DFT results

- BaLi2SiO4 (space group I-42m), biaxially strained by +1% in the (100) plane: HSE06 onset of strong absorption (10 per μm) 7.565 eV, reflectance at 589 nm 6.768 %, refractive index at 589 nm 1.703, extinction coefficient at 589 nm 0.000, refractive index at 193 nm 1.952, extinction coefficient at 193 nm 0.003
- Sc2SrS3O (space group Cmc2_1), under biaxial strain of +2.25% in the (001) plane, other dimensions fixed: PET-OMat-S+D3(BJ) (machine-learned potential) energy relative to the unstrained cell 9.277 meV/atom, mean in-plane stress, positive in tension 3.209 GPa
- Sn2MoHfS8 (space group C2/m): r2SCAN volume 23.0 Å³ per atom
- Ba2TiSnO6 (space group P4/mmm), +1.5% uniaxial strain along [001]: HSE06 calculated smallest direct gap 3.475 eV
- Cd6BeTe7 (space group R3): PET-OMAD-S (machine-learned potential) formation energy -0.36 eV per atom
- GaIn7Se4S4 (space group P3m1), pressure: 2 GPa: HSE06+D3 volume 26.0 Å³ per atom
- ScNaTe2 (space group R-3m), in the unit cell of NaLuTe2: MACE-MPA-0 (machine-learned potential) bulk modulus 23 GPa
- CoNiAl2 (space group Amm2): r2SCAN reflectance at 589 nm 41.73 %, refractive index at 589 nm 2.404, extinction coefficient at 589 nm 2.217, refractive index at 193 nm 1.696, extinction coefficient at 193 nm 2.544
- Rh2LaO6 (space group P-31m), biaxially strained by +2.4% in the (10-10) plane: HSE06 largest spin moment on one atom 0.783 μB
- Na4CdAs2 (space group R-3m), +2.4% biaxial strain in the (0001) plane: HSE06 calculated smallest direct gap 1.201 eV, hole mass (harmonic mean over directions) 0.640 m_e, energy relative to the unstrained cell 5.117 meV/atom, mean in-plane stress, positive in tension 1.121 GPa
- NbHfSeTe3 (space group Pm): r²SCAN+SOC density of states within about 0.2 eV of the Fermi level 0.511 states/eV per atom
- Fe2NbBa3S9 (space group P-3m1): OFR2 magnetic moment 0.52 μB per atom